an interstitial O2 molecule in amorphous In-Ga-Zn oxide (In:Ga:Zn = 2:1:3), at a site beside a void where it rests at charge 0 as a triplet O2 molecule, with O bonded to Zn at 2.28 Å, and O bonded to Zn at 2.19 Å by r2SCAN meta-GGA (remark: a learned potential made the glass; not checked against measurements, and a related check on crystals missed; one site in one model) => (1-/2-) thermodynamic transition level below the conduction band edge 0.34 eV
V_O defect in amorphous In-Ga-Zn oxide, In/Ga/Zn = 1/3/2, averaged over 4 sites with 2 Ga and 1 Zn around the O site by HSE06 hybrid DFT (remark: a learned potential made the glass; not checked against measurements; the RPA puts such levels lower in energy) => trap depth below EC of the (+2/0) level, after any downhill migration hop in each charge state 0.30 eV
interstitial oxygen in amorphous indium gallium zinc oxide (In:Ga:Zn = 2:1:1), site whose relaxed q = 0 state is a peroxy group, bonds in Å: first O to Ga 2.05, In 2.49 and In 2.60, second O to In 2.15 and 2.21 by HSE06 (relaxed in HSE06) (remark: a learned potential made the glass; not checked against measurements, and a related check on crystals missed; one site in one model; includes a lasting rearrangement of the glass; a lower form of another sort isn't counted) => (0/1-) thermodynamic transition level below the conduction band edge 0.07 eV, (0/1-) thermodynamic transition level above the valence band edge 2.35 eV
an interstitial O2 molecule in amorphous In-Ga oxide (In:Ga = 1:5), at a site beside a void where it rests at charge 0 as a triplet O2 molecule, with O bonded to In at 2.55 Å, and O bonded to no metal by HISS (remark: a learned potential made the glass; not checked against measurements, and a related check on crystals missed; one site in one model) => (1-/2-) thermodynamic transition level below the conduction band edge 1.23 eV